Relaxed structures from a DFT study of interstitial Hf at the perfect screw dislocation in Si (Fd-3m)

They can include metastable forms and reference structures, such as a clean host or a free molecule. Learned potentials proposed many of the starting structures, and made any amorphous part.

The defect in the dipole's cell (HfSi576), relaxed in r2SCAN:
577
Lattice="20.3435 -18.8596 1.9249 19.8426 18.8596 -1.9245 0 0 15.3992" pbc="T T T"
Si 28.886 9.811 -0.946
Si 13.281 8.971 -0.696
Si 26.654 9.06 -0.732
Si 13.276 6.614 -0.627
Si 15.503 9.771 -0.555
Si 24.412 13.01 -0.574
Si 17.759 5.871 -0.459
Si 24.431 5.916 -0.519
Si 19.971 9.036 -0.491
Si 22.192 9.843 -0.53
Si 15.505 12.128 -0.529
Si 22.19 12.202 -0.484
Si 19.976 6.68 -0.444
Si 17.723 12.932 -0.449
Si 22.219 2.76 -0.28
Si 17.784 3.518 -0.314
Si 17.707 15.287 -0.323
Si 19.917 16.103 -0.297
Si 19.856 18.455 -0.055
Si 15.731 0.36 -0.025
Si 39.064 0.385 -0.003
Si 13.567 -0.456 0.051
Si 26.701 -0.356 0.058
Si 5.601 0.443 0.079
Si 24.651 -3.499 0.402
Si 13.502 -2.816 0.362
Si 5.49 2.788 0.355
Si 34.526 3.491 0.373
Si 26.873 -2.686 0.547
Si 28.798 0.536 0.53
Si 32.306 2.691 0.529
Si 11.317 -3.706 0.646
Si 7.721 3.513 0.606
Si 11.304 -6.025 0.722
Si 7.712 5.889 0.701
Si 29.148 -6.647 0.832
Si 29.991 6.72 0.9
Si 9.051 -6.689 1.048
Si 9.925 6.659 1.047
Si 9.925 9.025 0.964
Si 30.004 9.065 0.955
Si 31.357 -5.854 1.159
Si 31.344 -3.463 1.219
Si 27.741 6.025 1.195
Si 12.158 9.777 1.178
Si 25.541 9.848 1.239
Si 27.628 3.712 1.344
Si 14.406 5.842 1.343
Si 25.544 12.213 1.3
Si 6.765 -2.664 1.379
Si 12.201 2.676 1.351
Si 16.629 6.639 1.439
Si 23.315 6.706 1.414
Si 16.627 8.994 1.383
Si 23.314 9.063 1.378
Si 18.846 9.802 1.431
Si 14.382 12.915 1.379
Si 4.547 -3.486 1.497
Si 33.587 -2.777 1.506
Si 14.421 3.484 1.494
Si 21.096 5.901 1.489
Si 18.842 12.157 1.468
Si 21.059 12.966 1.462
Si 10.285 -0.552 1.604
Si 18.902 2.732 1.647
Si 25.483 2.788 1.588
Si 21.109 3.545 1.63
Si 21.035 15.319 1.598
Si 33.537 -0.432 1.826
Si 23.324 -0.385 1.936
Si 2.202 0.417 1.9
Si 12.403 0.352 1.885
Si 18.983 0.382 1.908
Si 25.487 0.428 1.874
Si 35.745 0.367 1.918
Si 16.777 -0.434 1.958
Si 6.681 -0.339 2.025
Si 19.165 -16.123 2.173
Si 21.375 -15.305 2.196
Si 21.276 -3.542 2.213
Si 16.829 -2.787 2.188
Si 35.662 2.711 2.246
Si 21.35 -12.95 2.329
Si 19.088 -6.701 2.34
Si 14.618 -3.591 2.293
Si 23.485 -2.726 2.261
Si 4.366 3.576 2.281
Si 16.888 -12.214 2.371
Si 23.568 -12.145 2.406
Si 16.878 -9.859 2.424
Si 23.567 -9.787 2.44
Si 19.099 -9.056 2.38
Si 14.63 -5.946 2.423
Si 21.306 -5.895 2.35
Si 14.667 -13.014 2.469
Si 25.791 -6.622 2.514
Si 10.154 -2.775 2.514
Si 12.407 -9.089 2.631
Si 25.787 -8.978 2.577
Si 12.415 -6.741 2.635
Si 28.041 -3.482 2.585
Si 31.15 3.492 2.564
Si 28.027 -5.852 2.7
Si 8.815 2.869 2.653
Si 31.146 5.855 2.717
Si 8.713 0.563 2.93
Si 28.879 9.852 2.927
Si 7.933 -5.868 3.04
Si 28.738 0.583 2.974
Si 11.057 5.85 3.04
Si 32.504 -6.726 3.083
Si 28.889 2.896 3.12
Si 13.277 8.995 3.149
Si 7.946 -3.499 3.156
Si 30.254 -2.75 3.194
Si 11.061 3.484 3.183
Si 13.282 6.634 3.224
Si 26.635 6.745 3.171
Si 26.648 9.096 3.154
Si 24.419 5.941 3.346
Si 15.506 9.77 3.288
Si 22.188 9.838 3.317
Si 15.506 12.122 3.307
Si 24.409 12.998 3.265
Si 34.715 -3.588 3.418
Si 17.752 5.866 3.39
Si 19.971 6.675 3.404
Si 19.968 9.031 3.357
Si 22.187 12.194 3.362
Si 17.722 12.934 3.398
Si 36.93 -2.785 3.538
Si 3.4 -2.719 3.479
Si 15.556 2.697 3.479
Si 17.771 3.51 3.534
Si 24.4 3.588 3.501
Si 17.704 15.289 3.523
Si 22.205 2.768 3.588
Si 19.915 16.103 3.554
Si 3.248 -0.379 3.814
Si 36.909 -0.432 3.782
Si 26.713 -0.337 3.784
Si 15.602 0.355 3.833
Si 22.269 0.417 3.843
Si 32.506 0.368 3.845
Si 39.107 0.384 3.833
Si 19.855 18.453 3.822
Si 13.378 -0.46 3.934
Si 20.086 -0.406 3.866
Si 5.412 0.436 3.895
Si 22.502 -16.093 4.094
Si 18.037 -15.341 4.129
Si 17.947 -3.572 4.13
Si 20.156 -2.757 4.108
Si 24.629 -3.49 4.248
Si 13.49 -2.805 4.212
Si 30.392 -0.544 4.155
Si 5.478 2.795 4.205
Si 34.524 3.489 4.236
Si 18.012 -12.986 4.274
Si 24.689 -12.93 4.333
Si 20.231 -12.179 4.265
Si 20.222 -9.822 4.308
Si 22.443 -9.017 4.35
Si 15.753 -6.729 4.335
Si 22.435 -6.659 4.3
Si 17.971 -5.927 4.259
Si 13.536 -12.24 4.44
Si 15.756 -9.085 4.366
Si 24.657 -5.851 4.396
Si 26.846 -2.669 4.367
Si 32.3 2.688 4.39
Si 26.911 -12.147 4.504
Si 13.537 -9.888 4.506
Si 26.911 -9.792 4.517
Si 11.258 -3.525 4.462
Si 7.66 3.686 4.492
Si 11.264 -5.899 4.561
Si 7.669 6.004 4.567
Si 29.147 -6.683 4.686
Si 30.014 6.659 4.709
Si 29.14 -9.041 4.761
Si 9.928 9.022 4.816
Si 30.017 9.022 4.779
Si 9.045 -6.651 4.918
Si 9.921 6.665 4.893
Si 31.399 -6.017 5.001
Si 27.783 5.929 5.043
Si 31.413 -3.696 5.057
Si 27.774 3.572 5.126
Si 12.161 9.762 5.053
Si 25.52 9.884 5.1
Si 6.775 -2.697 5.201
Si 12.211 2.649 5.231
Si 14.404 5.835 5.193
Si 16.625 8.996 5.234
Si 23.304 9.074 5.234
Si 25.527 12.234 5.161
Si 14.394 12.883 5.226
Si 4.554 -3.505 5.336
Si 21.086 5.909 5.343
Si 16.628 6.638 5.292
Si 23.301 6.719 5.273
Si 18.847 9.802 5.282
Si 18.844 12.159 5.316
Si 21.065 12.968 5.312
Si 33.604 -2.819 5.351
Si 25.559 2.798 5.404
Si 14.429 3.471 5.351
Si 21.044 15.325 5.444
Si 8.693 0.532 5.452
Si 18.888 2.735 5.498
Si 21.092 3.555 5.486
Si 33.675 -0.461 5.662
Si 6.574 -0.373 5.731
Si 18.958 0.383 5.74
Si 25.626 0.451 5.696
Si 16.771 -0.436 5.764
Si 23.419 -0.371 5.781
Si 2.213 0.413 5.802
Si 35.841 0.356 5.754
Si 12.301 0.324 5.881
Si 19.177 -16.125 6.011
Si 21.386 -15.313 6.04
Si 16.822 -2.787 6.031
Si 14.612 -3.596 6.139
Si 21.281 -3.532 6.067
Si 23.494 -2.715 6.117
Si 35.693 2.698 6.081
Si 4.366 3.574 6.135
Si 21.358 -12.958 6.178
Si 16.886 -12.212 6.224
Si 19.099 -9.052 6.234
Si 19.09 -6.696 6.194
Si 21.309 -5.888 6.203
Si 14.665 -13.015 6.324
Si 23.575 -12.154 6.256
Si 16.878 -9.856 6.276
Si 23.566 -9.798 6.288
Si 14.63 -5.95 6.264
Si 25.792 -9.016 6.42
Si 12.407 -6.732 6.437
Si 25.783 -6.655 6.357
Si 28.001 -3.508 6.398
Si 8.822 2.756 6.361
Si 31.135 3.481 6.431
Si 12.406 -9.088 6.45
Si 28.008 -5.874 6.541
Si 10.164 -2.882 6.509
Si 30.373 -0.585 6.647
Si 31.141 5.849 6.568
Si 10.267 -0.577 6.785
Si 28.891 9.812 6.761
Si 7.915 -5.855 6.908
Si 30.251 -2.894 6.899
Si 11.04 5.847 6.886
Si 32.512 -6.751 6.974
Si 7.916 -3.492 7.041
Si 28.902 2.814 7.036
Si 11.027 3.479 7.007
Si 26.639 6.748 6.974
Si 13.281 8.969 7.008
Si 26.649 9.091 6.979
Si 13.276 6.613 7.075
Si 15.504 9.767 7.145
Si 24.41 13.009 7.134
Si 17.758 5.875 7.246
Si 24.428 5.939 7.185
Si 19.968 9.039 7.212
Si 22.189 9.846 7.176
Si 15.506 12.122 7.169
Si 22.187 12.204 7.22
Si 34.734 -3.633 7.253
Si 3.419 -2.723 7.323
Si 15.573 2.706 7.341
Si 24.433 3.586 7.319
Si 19.975 6.683 7.262
Si 17.724 12.928 7.25
Si 36.933 -2.797 7.392
Si 22.224 2.77 7.42
Si 17.782 3.521 7.395
Si 17.709 15.283 7.374
Si 19.918 16.101 7.402
Si 32.415 0.293 7.537
Si 19.858 18.453 7.648
Si 3.381 -0.378 7.678
Si 20.064 -0.404 7.699
Si 26.639 -0.367 7.705
Si 36.896 -0.447 7.658
Si 15.732 0.363 7.679
Si 22.263 0.417 7.657
Si 39.081 0.38 7.694
Si 13.568 -0.454 7.755
Si 5.603 0.442 7.78
Si 28.751 0.594 7.86
Si 22.501 -16.093 7.952
Si 18.057 -15.34 7.968
Si 17.939 -3.567 7.978
Si 20.15 -2.754 7.956
Si 18.018 -12.987 8.12
Si 20.235 -12.179 8.11
Si 22.436 -6.663 8.15
Si 17.964 -5.923 8.109
Si 24.636 -3.503 8.095
Si 13.503 -2.813 8.064
Si 5.49 2.786 8.055
Si 34.548 3.464 8.06
Si 24.691 -12.931 8.193
Si 20.224 -9.824 8.156
Si 15.752 -9.084 8.217
Si 22.444 -9.02 8.198
Si 15.745 -6.727 8.187
Si 24.658 -5.863 8.241
Si 26.857 -2.694 8.225
Si 32.344 2.613 8.173
Si 13.529 -12.23 8.289
Si 11.318 -3.703 8.348
Si 7.72 3.511 8.307
Si 26.905 -12.131 8.403
Si 13.524 -9.867 8.353
Si 26.906 -9.782 8.395
Si 11.306 -6.022 8.424
Si 7.711 5.886 8.403
Si 29.141 -6.684 8.53
Si 29.142 -9.044 8.613
Si 30.028 6.652 8.572
Si 30.024 9.017 8.637
Si 9.924 9.02 8.67
Si 9.055 -6.687 8.754
Si 9.925 6.656 8.75
Si 31.369 -5.951 8.852
Si 31.376 -3.597 8.897
Si 27.697 3.717 8.894
Si 27.761 6.032 8.883
Si 12.159 9.766 8.892
Si 14.405 5.846 9.048
Si 25.543 9.849 8.956
Si 25.544 12.214 9.01
Si 6.763 -2.661 9.082
Si 12.199 2.678 9.053
Si 16.627 6.644 9.144
Si 23.319 6.709 9.124
Si 16.623 8.999 9.089
Si 23.314 9.066 9.084
Si 18.843 9.805 9.136
Si 14.386 12.902 9.084
Si 4.546 -3.487 9.202
Si 33.611 -2.882 9.17
Si 14.418 3.487 9.198
Si 21.1 5.903 9.195
Si 18.838 12.159 9.173
Si 21.055 12.967 9.166
Si 10.285 -0.55 9.306
Si 25.536 2.799 9.252
Si 21.126 3.547 9.338
Si 21.031 15.321 9.301
Si 33.54 -0.563 9.409
Si 18.914 2.734 9.352
Si 23.33 -0.378 9.629
Si 35.73 0.334 9.584
Si 2.204 0.415 9.602
Si 12.403 0.354 9.587
Si 18.983 0.384 9.621
Si 25.493 0.446 9.551
Si 16.777 -0.433 9.665
Si 6.679 -0.337 9.729
Si 19.181 -16.128 9.858
Si 21.385 -15.307 9.89
Si 21.278 -3.539 9.912
Si 16.83 -2.787 9.892
Si 35.698 2.686 9.918
Si 21.35 -12.952 10.029
Si 19.089 -6.702 10.04
Si 14.618 -3.593 9.995
Si 23.489 -2.72 9.959
Si 4.366 3.577 9.982
Si 16.885 -12.224 10.07
Si 23.567 -12.149 10.106
Si 16.876 -9.865 10.124
Si 23.564 -9.792 10.139
Si 19.098 -9.058 10.081
Si 14.631 -5.948 10.124
Si 21.307 -5.893 10.051
Si 14.664 -13.033 10.16
Si 25.784 -6.635 10.211
Si 10.154 -2.774 10.215
Si 31.206 3.443 10.179
Si 12.414 -9.096 10.328
Si 25.783 -8.988 10.276
Si 12.416 -6.746 10.335
Si 28.011 -3.52 10.256
Si 28.777 0.497 10.307
Si 28.021 -5.881 10.395
Si 8.813 2.87 10.355
Si 31.169 5.814 10.424
Si 8.712 0.564 10.633
Si 28.89 9.827 10.61
Si 7.933 -5.866 10.742
Si 28.926 2.87 10.654
Si 11.057 5.852 10.744
Si 32.507 -6.741 10.806
Si 30.249 -2.896 10.82
Si 7.946 -3.497 10.857
Si 11.059 3.485 10.885
Si 13.28 6.638 10.932
Si 26.663 6.701 10.883
Si 13.275 9 10.865
Si 26.664 9.064 10.859
Si 24.437 5.929 11.047
Si 15.503 9.778 10.998
Si 22.188 9.837 11.021
Si 15.499 12.133 11.025
Si 24.407 12.999 10.97
Si 34.722 -3.606 11.126
Si 17.752 5.866 11.092
Si 19.971 6.676 11.106
Si 19.967 9.032 11.059
Si 22.186 12.195 11.065
Si 17.718 12.938 11.104
Si 36.932 -2.793 11.238
Si 3.397 -2.718 11.182
Si 15.559 2.696 11.179
Si 17.774 3.51 11.234
Si 24.461 3.576 11.197
Si 17.697 15.294 11.231
Si 22.249 2.765 11.286
Si 19.908 16.106 11.258
Si 26.799 -0.34 11.39
Si 32.585 0.225 11.41
Si 30.373 -0.686 11.507
Si 3.246 -0.377 11.518
Si 36.883 -0.441 11.475
Si 15.601 0.354 11.537
Si 39.089 0.38 11.528
Si 19.84 18.457 11.523
Si 13.377 -0.462 11.635
Si 20.108 -0.404 11.571
Si 5.41 0.439 11.598
Si 22.302 0.414 11.552
Si 22.502 -16.094 11.794
Si 18.061 -15.352 11.813
Si 17.952 -3.572 11.83
Si 20.164 -2.756 11.81
Si 24.648 -3.478 11.941
Si 13.488 -2.807 11.912
Si 32.496 2.505 11.881
Si 5.476 2.798 11.908
Si 34.61 3.477 11.909
Si 18.009 -12.995 11.973
Si 24.69 -12.928 12.034
Si 20.229 -12.181 11.965
Si 20.223 -9.823 12.008
Si 15.754 -6.732 12.035
Si 22.442 -6.654 12
Si 17.972 -5.928 11.959
Si 13.543 -12.253 12.135
Si 15.756 -9.091 12.066
Si 22.445 -9.014 12.05
Si 24.667 -5.842 12.094
Si 26.875 -2.662 12.055
Si 26.912 -12.145 12.206
Si 13.538 -9.898 12.205
Si 26.912 -9.789 12.219
Si 11.257 -3.53 12.161
Si 7.659 3.689 12.194
Si 11.264 -5.905 12.259
Si 7.67 6.008 12.268
Si 29.147 -6.675 12.392
Si 30.024 6.641 12.401
Si 29.141 -9.035 12.465
Si 9.928 9.033 12.521
Si 30.013 9.007 12.47
Si 9.048 -6.669 12.608
Hf 30.142 1.671 12.617
Si 9.921 6.673 12.595
Si 31.393 -5.993 12.713
Si 27.824 5.835 12.745
Si 31.41 -3.662 12.775
Si 12.155 9.788 12.763
Si 25.529 9.869 12.795
Si 6.774 -2.696 12.9
Si 12.211 2.648 12.929
Si 27.825 3.442 12.891
Si 14.405 5.832 12.894
Si 16.625 8.997 12.936
Si 23.31 9.064 12.931
Si 25.53 12.224 12.858
Si 14.383 12.915 12.944
Si 4.553 -3.503 13.038
Si 14.429 3.469 13.049
Si 21.091 5.903 13.04
Si 16.628 6.638 12.992
Si 23.308 6.706 12.97
Si 18.846 9.804 12.982
Si 18.844 12.161 13.018
Si 21.063 12.971 13.012
Si 33.61 -2.818 13.057
Si 25.584 2.763 13.127
Si 21.043 15.327 13.145
Si 8.692 0.533 13.153
Si 18.899 2.731 13.191
Si 21.108 3.548 13.177
Si 33.635 -0.468 13.385
Si 6.574 -0.371 13.431
Si 18.967 0.38 13.438
Si 25.736 0.425 13.38
Si 16.777 -0.439 13.462
Si 23.49 -0.376 13.476
Si 35.811 0.344 13.45
Si 2.202 0.416 13.501
Si 12.298 0.322 13.58
Si 19.175 -16.129 13.713
Si 21.385 -15.313 13.741
Si 16.823 -2.789 13.73
Si 14.612 -3.599 13.838
Si 21.294 -3.531 13.766
Si 23.514 -2.717 13.818
Si 35.687 2.687 13.804
Si 4.362 3.578 13.837
Si 21.358 -12.956 13.877
Si 16.878 -12.224 13.925
Si 19.097 -9.055 13.934
Si 19.093 -6.698 13.893
Si 21.314 -5.888 13.902
Si 14.649 -13.025 14.03
Si 23.577 -12.148 13.956
Si 16.875 -9.864 13.977
Si 23.572 -9.79 13.988
Si 14.628 -5.954 13.963
Si 12.402 -9.099 14.148
Si 25.799 -8.999 14.12
Si 12.405 -6.74 14.136
Si 25.799 -6.631 14.057
Si 28.026 -3.451 14.098
Si 8.823 2.756 14.06
Si 28.024 -5.829 14.24
Si 10.163 -2.885 14.207
Si 30.955 3.607 14.321
Si 31.091 5.93 14.327
Si 10.265 -0.579 14.483
Si 30.39 -0.364 14.527
Si 7.916 -5.863 14.598
Si 30.26 -2.723 14.572
Si 11.04 5.848 14.584
Si 32.499 -6.713 14.695
Si 7.916 -3.498 14.735
Si 11.028 3.48 14.706
Si 26.649 6.705 14.659
Si 34.715 -3.592 14.989
Si 3.417 -2.719 15.022
Si 15.575 2.702 15.035
Si 28.863 2.767 14.989
Si 24.426 3.562 15.025
Si 36.925 -2.786 15.102
Si 22.292 0.408 15.344
Si 32.453 0.372 15.313
Si 3.377 -0.375 15.375
Si 20.083 -0.407 15.39
Si 36.874 -0.436 15.367
Si 22.495 -16.09 15.656
Si 18.051 -15.345 15.674
Si 17.942 -3.568 15.675
Si 20.154 -2.757 15.653
Si 18.015 -12.99 15.822
Si 20.233 -12.181 15.809
Si 22.44 -6.661 15.849
Si 17.964 -5.924 15.807
Si 24.693 -12.925 15.893
Si 20.225 -9.825 15.855
Si 15.747 -9.087 15.917
Si 22.446 -9.018 15.897
Si 15.744 -6.729 15.885
Si 24.663 -5.856 15.942
Si 13.51 -12.237 16.004
Si 26.907 -12.12 16.103
Si 13.517 -9.871 16.054
Si 26.912 -9.767 16.094
Si 29.146 -9.016 16.313
